With HSE06 hybrid DFT, we obtain for V_O near the a-Al$_2$O$_3$/a-SiO$_2$ interface (2-coordinated site (all Si) in amorphous SiO$_2$, 5.9 Å away from interface 1) (remark: one site in one model; one charge is only metastable; not converged with the cell's size; this method missed its lab check; includes rebonding) an energy of the vertical -2 → -1 charge transition level measured from the valence band edge of amorphous Al$_2$O$_3$ of 4.13 eV, an ionic relaxation energy in charge state -1 after a vertical transition from charge state -2 of 1.96 eV and a configuration-coordinate difference ΔQ between the -1 and -2 charge states of 22.4 amu^½ Å.